Simulation summary

evGW@r²SCAN gives NaAlSe2 (I-42d) (on the lattice of AgAlSe2) a theoretical VBM–CBM gap of 5.37 eV.

HSE06 gives Ni2PdSn2 (P3m1) a theoretical VBM–CBM gap of 0.00 eV.

HSEsol predicts that trigonal MoRu (P3̄m1) has a theoretical VBM–CBM gap of 0.00 eV. Experiment gives Mo0.5Ru0.5 (alloy) a band gap of 0 eV (a metal, no gap).

HSE06 predicts that triclinic BaSc₂Te₄O₁₂ (P1̄) (-2.4% [100] uniaxial strain) has a theoretical VBM–CBM gap of 4.74 eV.

N12-SX gives monoclinic C₁₀H₂Cl₂O₂S₂ (P2₁/c) (at p = 6 GPa) a theoretical VBM–CBM gap of 0.93 eV.

N12-SX predicts that orthorhombic Cd₄Zn₄Se₇Te (Pmm2) ([001]–[100] shear strain: +3%) has a theoretical VBM–CBM gap of 1.62 eV.

PBE0@PBE gives tetragonal RbLiSe (P4/nmm) (+2.4% [100] uniaxial strain) a theoretical VBM–CBM gap of 4.06 eV.

HSE06 gives hexagonal Fe₆BSi₂ (P6̄2m) (-1.5% equibiaxial strain in (0001)) a theoretical VBM–CBM gap of 0.00 eV.

DD-r²SCANH predicts that trigonal NaAcFeH₆ (P3m1) has a theoretical VBM–CBM gap of 2.80 eV.

WC predicts that hexagonal neptunium trifluoride (P6₃/m) has a theoretical VBM–CBM gap of 0.25 eV.

HSE06 predicts that NiRhF6 (R-3) (on the lattice of GeRhF6) (remark: doubtful) has a theoretical VBM–CBM gap of 1.95 eV.

HSE06+D3(BJ) gives cubic ordered Hf₀.₇₅Ti₀.₂₅O₂ (Pm3̄m) a theoretical VBM–CBM gap of 3.11 eV.

rev-vdW-DF2 gives hexagonal MoTaS₄ (P6̄m2) (-1% [0001] uniaxial strain) a theoretical VBM–CBM gap of 0.00 eV.

revPBE0 gives scheelite-type barium tungstate (I4₁/a) a theoretical VBM–CBM gap of 7.15 eV.

HSEsol predicts that TlAlPo2 (I4/mcm) (+4.5% biaxial strain in the (001) plane, other dimensions held) has a theoretical VBM–CBM gap of 0.60 eV.

PBEsol predicts that Cr2Hf2C3 (R3m) (+1% biaxial strain in the (10-10) plane) has a theoretical VBM–CBM gap of 0.00 eV.